Calculated properties

Within r2SCAN, tetragonal In$_5$RuY [P4/mmm] is found to have an imaginary part of the interband dielectric function at 3 eV of 17 and an imaginary part of the interband dielectric function at 5 eV of 7.1.